DFT results

| compound | space group | theory | remark | mixing energy relative to ScZr3N4 and ScHf3N4 in the Pm-3m structure [meV/atom] |
|---|---|---|---|---|
| Hf3N8Sc2Zr3 | #69 | LAK | doubtful: it includes the strain energy of another functional's geometry | -2.364 |